Simulation summary

crystal	case	method	remark	C_Q(²H) [MHz]	electric field gradient asymmetry parameter
a-InGaZnO4 model prepared by cooling at 3 K/ps	H atom (neighbours In at 1.92 Å (which has 5 O), In at 1.99 Å (5 O); nearest O at 2.61 and 2.62 Å) at an O vacancy holding two H (charge +2; as one H on metal and a hydroxyl; the missing O was bonded to 3 In and 1 Zn; nearest metals In at 2.1 Å, In at 2.1 Å, In at 2.6 Å, Zn at 2.7 Å and Ga at 3.2 Å)	r²SCAN	such values missed their lab check, which had only other elements; a learned potential made the glass	0.056	0.11
amorphous 5:1:6 indium-gallium-zinc oxide	H atom (of a hydroxyl; nearest O at 0.971 and 2.42 Å; its O has In at 2.15 Å (which has 6 O), In at 2.19 Å (6 O), In at 2.37 Å (5 O)) at interstitial H (charge +1; as a hydroxyl; nearest metals In at 2.6 Å, In at 2.6 Å, In at 2.7 Å, In at 2.8 Å and Zn at 3.5 Å)	HSE06 on r2SCAN geometries	such values missed their lab check, which had only other elements; a learned potential made the glass; includes a lasting rearrangement of the glass	0.287	0.01
amorphous 2:2:1 indium-gallium-zinc oxide	H atom (neighbours In at 1.76 Å (which has 4 O), In at 2.02 Å (6 O); nearest O at 2.27 and 2.48 Å) at interstitial H (charge -1; as H on metal; nearest metals In at 1.8 Å, In at 2.0 Å, Ga at 2.8 Å, In at 3.1 Å and Zn at 3.2 Å)	HSE06 on r2SCAN geometries	such values missed their lab check, which had only other elements; a learned potential made the glass; usually not the lowest form at this charge	0.083	0.07
amorphous In-Ga-Zn oxide (In:Ga:Zn = 4:2:3)	H atom (neighbours In at 1.86 Å (which has 4 O), In at 2.05 Å (5 O); nearest O at 2.52 and 2.87 Å) at an O vacancy holding one H (charge +1; as H on metal; the missing O was bonded to 3 In; nearest metals In at 2.0 Å, In at 2.2 Å, In at 2.2 Å, Ga at 3.0 Å and Zn at 3.1 Å)	HSE06 on r2SCAN geometries	such values missed their lab check, which had only other elements; a learned potential made the glass	0.051	0.40
amorphous ternary oxide containing gallium and zinc in a mole ratio of 1 to 1	H atom (neighbours Ga at 1.58 Å (which has 3 O), Zn at 2.10 Å (4 O); nearest O at 2.49 and 2.69 Å) at an O vacancy holding one H (charge -1; as H on metal; the missing O was bonded to 2 Ga and 1 Zn; nearest metals Ga at 1.9 Å, Zn at 1.9 Å, Ga at 2.4 Å, Zn at 3.2 Å and Ga at 3.3 Å)	r²SCAN	such values missed their lab check, which had only other elements; a learned potential made the glass; metals trap two of the electrons, and in HSE06 such forms are almost never as stable as charge +1	0.076	0.09
amorphous ternary oxide containing indium and zinc in a mole ratio of 1 to 3	H atom (neighbours Zn at 1.64 Å (which has 3 O), Zn at 1.68 Å (2 O), Zn at 2.14 Å (4 O); nearest O at 2.50 and 2.55 Å) at an O vacancy holding one H (charge -1; as H on metal; the missing O was bonded to 1 In and 3 Zn; nearest metals Zn at 1.5 Å, Zn at 1.8 Å, In at 2.0 Å, Zn at 2.5 Å and Zn at 3.1 Å)	LAK on r2SCAN geometries	such values missed their lab check, which had only other elements; a learned potential made the glass; it may ionize in a larger cell; metals trap two of the electrons, and in HSE06 such forms are almost never as stable as charge +1	0.058	0.80
amorphous 1:4:1 indium-gallium-zinc oxide	H atom (neighbours Ga at 1.56 Å (which has 4 O); nearest O at 2.51 and 2.62 Å) at interstitial H (charge -1; as H on metal; nearest metals Ga at 1.6 Å, Zn at 2.5 Å, Ga at 2.7 Å, In at 2.9 Å and In at 3.3 Å)	LAK on r2SCAN geometries	such values missed their lab check, which had only other elements; a learned potential made the glass; usually not the lowest form at this charge	0.077	0.08
amorphous 4:1:1 indium-gallium-zinc oxide	H atom (neighbours In at 1.86 Å (which has 5 O), In at 2.16 Å (6 O), In at 2.45 Å (6 O); nearest O at 2.40 and 2.44 Å) at interstitial H (charge -1; as H on metal; nearest metals In at 1.9 Å, In at 2.2 Å, In at 2.5 Å, In at 2.6 Å and Zn at 3.2 Å)	LAK on r2SCAN geometries	such values missed their lab check, which had only other elements; a learned potential made the glass; usually not the lowest form at this charge; includes a lasting rearrangement of the glass	0.038	0.48
amorphous In-Ga oxide (In:Ga = 1:1)	H atom (of a hydroxyl; nearest O at 1.008 and 1.60 Å; its O has Ga at 1.96 Å (which has 5 O), In at 2.09 Å (6 O)) at interstitial H (charge +1; as a hydroxyl; nearest metals Ga at 2.5 Å, Ga at 2.7 Å, In at 2.7 Å, In at 2.7 Å and Ga at 2.8 Å)	r²SCAN	such values missed their lab check, which had only other elements; a learned potential made the glass	0.173	0.06
amorphous 2:3:1 indium-gallium-zinc oxide	H atom (neighbours Zn at 1.62 Å (which has 3 O), Ga at 1.87 Å (5 O); nearest O at 2.42 and 2.45 Å) at interstitial H (charge -1; as H on metal; nearest metals Zn at 1.6 Å, Ga at 1.9 Å, Zn at 2.3 Å, Ga at 2.8 Å and Ga at 3.0 Å)	r²SCAN	such values missed their lab check, which had only other elements; a learned potential made the glass; usually not the lowest form at this charge	0.051	0.60
amorphous In-Ga-Zn oxide (In:Ga:Zn = 10:1:1)	H atom (neighbours In at 1.82 Å (which has 4 O), In at 1.98 Å (4 O); nearest O at 2.58 and 2.65 Å) at an O vacancy holding one H (charge -1; as H on metal; the missing O was bonded to 3 In; nearest metals In at 2.1 Å, In at 2.2 Å, In at 2.3 Å, In at 2.6 Å and In at 3.6 Å)	HSE06 on r2SCAN geometries	such values missed their lab check, which had only other elements; a learned potential made the glass; it may ionize in a larger cell; metals trap two of the electrons, and in HSE06 such forms are almost never as stable as charge +1	0.050	0.56
Ga2O3 in the amorphous state	H atom (of a hydroxyl; nearest O at 1.002 and 1.64 Å; its O has Ga at 1.87 Å (which has 4 O), Ga at 1.95 Å (5 O)) at interstitial H (charge +1; as a hydroxyl; nearest metals Ga at 2.4 Å, Ga at 2.4 Å, Ga at 2.7 Å, Ga at 2.7 Å and Ga at 2.7 Å)	HSE06 on r2SCAN geometries	such values missed their lab check, which had only other elements; a learned potential made the glass	0.184	0.07